{"formula": "AlN(10-10) fully covered with Al-OH and N-H groups (one OH per top Al, one H per top N)", "case": "surface O atom (bonded to 2 H and Al; donating 2 H bonds to O; level with the adsorbate-free surface's top heavy atom) beside reacted WF6 (turned into F6OW (with O from the slab, on Al)), adsorption density 1.08 nm⁻²", "xc": "r2SCAN+rVV10", "remark": "the surface is metastable, as it has a lower form; other products may be lower", "shortest O–H bond length [Å]": 0.99, "maximum O–H bond length [Å]": 1.03, "bond length d(O-Al) [Å]": 1.85, "shortest H···acceptor distance for H-bonds donated to O [Å]": 1.49}